First-principles data

With HSE06 on r2SCAN+rVV10 geometries, we obtain for t-phase Hf0.5Zr0.5O2 (P42/nmc) doped with 3.12% Ta (cation-site basis) and 1.56% N (anion-site basis) (zero stress, one Zr16Hf15TaO63N special quasirandom structure (SQS)) (remark: not checked against measurements) a calculated electronic band gap (counting any defect levels) of 5.31 eV.
With r2SCAN+rVV10, we obtain for a free-standing (011) film of 8 cation layers cut from polar orthorhombic (Pca21) ZrO2 (polar axis c, with 1 × (F⁻ added on the positive face and H⁺ added on the negative face) per 38 Å² cell) (remark: not checked against measurements) an expansion (+) or contraction (−) of the 7–8 cation layer spacing relative to bulk (numbering starts at the face the polarization points toward) of -9.7 %.
With r2SCAN-D4//ωB97X-D3(BJ), we obtain for gaseous Si2H5Cl (name: chlorodisilane) (remark: not checked against measurements) a vertical electron detachment energy of the anion of 1.84 eV.
With HSE06, we obtain for copper in an interstitial position in zinc-blende ZnSe (using elemental reference phases for the atomic chemical potentials) (remark: a lower state may be missing; not checked against measurements) a formation energy (EF = Eg/2) of 1.02 eV, a defect charge state q (EF at midgap) of 1 e and a defect formation energy at the valence band maximum (q = +1) of -0.19 eV.
Calculations on platinum on the carbon site in 4H-carborundum (4H structure, k site of the C sublattice, charge-neutral defect) with PBEsol (remark: from a small supercell, whose images affect the defect strongly) yield a separation between the platinum atom and each of its 3 nearest silicon atoms of 2.26 angstrom, a longitudinal force constant ΦL(Pt–Si) for the 3 Si atoms nearest to Pt of 12.8 eV/Å², a Pt–Si distance (4th nearest Si atom) of 2.29 angstrom and a Pt–Si stretching force constant for the 4th nearest Si atom of 12.7 eV/Å².
With PBE0-D3(BJ)//ωB97X-D3(BJ), we obtain for the gas-phase dissociative electron attachment e⁻ + Ge(OH)(OiPr) → Ge(OiPr)⁻ + OH (remark: not checked against measurements) a thermodynamic threshold (T = 0 K) of 3.62 eV.
With transition-state theory on rev-vdW-DF2//r2SCAN+rVV10, we obtain for the etch step *MoCl + *Cl → MoCl2(g) (the Mo is an adatom, and takes Cl from the terrace) on Mo(110) with 3.6 Cl per nm² on its terrace (1.12 nm² cell) (remark: not checked against measurements; a lower path may exist; the products lie above the transition state) a log10 of the barrier-crossing rate constant in s⁻¹ at 25 °C of -1.3, a log10 of the barrier-crossing rate constant in s⁻¹ at 250 °C of 4.8 and a log10 of the barrier-crossing rate constant in s⁻¹ at 600 °C of 8.0.
With HSE06 on r2SCAN+rVV10 geometries, we obtain for layered hexagonal (held flat) Al0.67Sc0.33N with B on 16.7% of the cation sites (clamped to the wurtzite phase's (0001) plane at -1% biaxial strain, one quasi-random Al24Sc16B8N48 cell) (remark: not checked against measurements) a highest occupied level with respect to that of the wurtzite film, using the anions for alignment of 0.51 eV and a conduction-band minimum (CBM) position vs. that of the WZ film, with energies lined up at the anions of -0.20 eV.
Calculations on yttrium in an interstitial position in diamond cubic elemental silicon (Fd-3m, No. 227) (total magnetic moment 0 μB for q = +3 and 1 μB for q = +2) with HSE06 (remark: such energies were too low in their lab check) yield a vertical emission energy for recombination of a conduction band electron with the defect in charge state +3 of 0.82 eV, an E_abs for electron photoemission to the conduction band from q = +2 (vertical) of 0.95 eV, a vertical emission energy for radiative hole capture at charge state +2 of 0.19 eV and a vertical valence-band-to-defect transition energy, initial charge +3 of 0.32 eV.
With transition-state theory on optB88-vdW//r2SCAN+rVV10, we obtain for bis(ethylcyclopentadienyl)ruthenium adsorbed on a full inhibitor layer of acetic acid (bound by AcOH + OH* → C2H3O2* + H2O; 5.4 per nm²) on non-crystalline Al2O3 with 7.2 surface OH groups per square nanometer (A = 1.11 nm², P = 10 Pa) (remark: not checked against measurements; crowded by its periodic images; one patch of a glass that a learned potential made; the reference layer relaxed to a lower form; the slab has a lower form; with estimated vibrations) a base-10 logarithm of the equilibrium fractional coverage of the intact adsorbate at 250 °C, without reactions of -5.1.
Calculations on the initial uptake of tricarbonyl(trimethylenemethane)ruthenium after the inhibitor acetylacetone (enol) (100 Pa; a full layer wherever it stays) on clean (0001) surface of ruthenium versus AlN(0001) with 3/4 ML of NH2 and 1/4 ML of NH3 bound atop the surface Al atoms (precursor partial pressure 10 Pa) with transition-state theory on optB88-vdW//r2SCAN+rVV10 (no better than guessing on published processes) (remark: r2SCAN+rVV10 missed its lab check on sticking probabilities; first steps on ideal surfaces, not a film's selectivity; this approach missed its lab check on selectivity; uptake on AlN may be too low; uptake on Ru(0001) is rough) yield a log10 uptake rate on Ru(0001) minus log10 uptake rate on AlN at 150 °C of 7.6, a log10 uptake rate on Ru(0001) minus log10 uptake rate on AlN at 250 °C of 5.9 and a log10 uptake rate on Ru(0001) minus log10 uptake rate on AlN at 350 °C of 4.8.
Calculations on the reaction Si* + F* + Si(CH3)3(OCH3)(g) → Si(OCH3)* + SiF(CH3)3(g) at a top Si atom (originally bonded to 3 O and 1 F) on amorphous SiO2 surface with an F coverage of 4.1 nm⁻² (surface area of 1.45 nm² per cell) with ωB97M-V//r2SCAN+rVV10 (remark: not checked against measurements; one patch of a glass that a learned potential made) yield a ligand uptake energy (negative = exothermic) of -0.24 eV.
With LAK on r2SCAN geometries, we obtain for an In atom (bonded to 5 O; 2.10 Å from the defect) at an O vacancy (charge +2; the missing O was bonded to 2 In and 1 Zn; nearest metals In at 2.0 Å, In at 2.1 Å, Zn at 2.8 Å, Zn at 3.3 Å and Zn at 3.5 Å) in indium zinc oxide (amorphous, 1 In per 1 Zn) (remark: such values missed their lab check, which had only other elements; a learned potential made the glass; the sign means little, as η is near 1) a C_Q (e²qQ/h) of ¹¹⁵In of 207 MHz.
Calculations on an O atom (neighbours Ga at 1.81 Å (which has 4 O), Zn at 1.96 Å (4 O), Zn at 1.96 Å (4 O); 2.81 Å from the defect) at an O vacancy (charge 0; the missing O was bonded to 1 In, 1 Ga and 2 Zn; nearest metals In at 1.7 Å, Ga at 1.7 Å, Zn at 2.4 Å, Zn at 2.8 Å and In at 3.6 Å) in amorphous InGaZnO4 with LAK ΔSCF on r2SCAN geometries (remark: not checked against measurements; a learned potential made the glass) yield an O 1s XPS binding energy shift vs. the mean over O atoms in the defect-free film of -0.42 eV.
Calculations on aqueous [YCl(OH)(H2O)6]⁺ (dodecahedral, singlet) with ωB97M-V/SMD//B3LYP-D4 with 12 explicit outer waters (remark: a species may have a lower form) yield a total outer-water charge (IAO) of 0.27 e.
With ωB97M-V/SMD//B3LYP-D4 with 12 explicit outer waters plus a DLPNO-CCSD(T) correction found without them, we obtain for the acid dissociation [MoO2Cl2(OH)(H2O)]⁻ ⇌ [MoO3Cl2(H2O)]²⁻ + H⁺ in aqueous solution (remark: the same calculation in ωB97M-V/SMD missed its lab check; the method's mean absolute error on like measurements is 1.9 log units) a −log₁₀ Ka (T = 25 °C) of 1.4.
With r2SCAN+rVV10, we obtain for the reaction [C2H3O2]* + TiCl4 → Cl* + [C2H3O2]TiCl3 at a full inhibitor layer of acetic acid (bound by AcOH + NH2* → C2H3O2* + NH3; 4.3 per nm²), less one molecule per cell, on a-Si3N4 surface bearing 4.3 NH2 groups and 4.3 NH groups per nm² (A = 1.16 nm² per cell) (remark: one patch of a glass that a learned potential made; the slab has a lower form) a Bader charge on the reacting Si atom in the transition state of 3.08 e, a Bader charge on the reacting O atom in the transition state of -1.30 e, a Bader charge on the reacting Ti atom in the transition state of 2.12 e and a Bader charge on the reacting Cl atom in the transition state of -0.69 e.
With r2SCAN on HSE06 geometries, we obtain for a silicon–nitrogen divacancy in sinoite (disilicon dinitride oxide) (charge 0, spin 1/2, about C1 symmetry, nucleus: O with 2 Si at 1.63 Å, 2.62 Å from the atom with the most spin) (remark: in a test radical the isotropic part was over 25% off the all-electron value) a ¹⁷O Fermi contact term of -8.56 MHz and a ¹⁷O dipolar hyperfine coupling T (A∥ = a_iso + 2T) of -8.88 MHz.
Calculations on the reaction Hf(NMe2)4 → C8H23HfN4* + H* (by C-H scission; Hf(NMe2)4 = tetrakis(dimethylamido)hafnium) at a full inhibitor layer of diethyl sulfide (bound by Et2S → C2H5S* + C2H5*; 2.7 per nm²), less one molecule per cell, on clean (110) facet of W (A = 1.48 nm², P = 10 Pa) with transition-state theory on rev-vdW-DF2//r2SCAN+rVV10 (remark: not checked against measurements; an unconfirmed saddle; assumes that the H is carried off; the inhibitors move aside, over an unknown barrier; with estimated vibrations) yield a common logarithm of the net per-site reaction rate in s⁻¹ at 150 °C, competition from other reactions ignored of -2.5, a common logarithm of the net per-site reaction rate in s⁻¹ at 250 °C, competition from other reactions ignored of -3.3 and a common logarithm of the net per-site reaction rate in s⁻¹ at 350 °C, competition from other reactions ignored of -3.8.
With r2SCAN, we obtain for amorphous GeSe2 with one added Co atom (q = +2, average of the lowest-energy sites of the cells) (remark: a learned potential made the glass; the guest binds to a flaw of the glass in some cells) a QTAIM charge of Co of 0.79 e and a total magnetisation of 3 μB.
Calculations on an In atom (bonded to 5 O; 3.97 Å from the defect) at an O vacancy holding two H (charge +2; as one H on metal and a hydroxyl; the missing O was bonded to 3 In; nearest metals In at 2.0 Å, In at 2.3 Å, In at 2.6 Å, In at 2.9 Å and In at 3.3 Å) in amorphous In-Ga-Zn oxide (In:Ga:Zn = 5:1:6) with HSE06 on r2SCAN geometries (remark: such values missed their lab check, which had only other elements; a learned potential made the glass) yield a C_Q (e²qQ/h) of ¹¹⁵In of 169 MHz.
With rev-vdW-DF2, we obtain for the reaction CHC(O)O* + O* → CC(O)O* + OH* on the Ru(10-15) surface a C-H separation at the saddle point for the dissociating bond of 1.46 angstrom, a H-O separation at the saddle point for the nascent bond of 1.28 angstrom, an absolute value of the transition-state imaginary frequency, frozen slab of 1656 1/cm, a net charge on the adsorbate at the saddle point (Bader partitioning) of -1.81 e and a zero-point vibrational energy correction to the forward reaction barrier of -0.14 eV.
Calculations on the Se–Re pair (neutral atoms, isolated) (spin-polarized (unrestricted), lowest state found) with scalar-relativistic Hartree-Fock (remark: unlike r2SCAN's) yield a twice the total spin projection (2S_z) at 1.8 Å of 5.
Calculations on dissociative electron attachment to gas-phase TiF(NH2) yielding F⁻ and Ti(NH2) with B2GP-PLYP-D3(BJ)//ωB97X-D3(BJ) (remark: not checked against measurements) yield a thermodynamic threshold (T = 0 K) of 3.16 eV.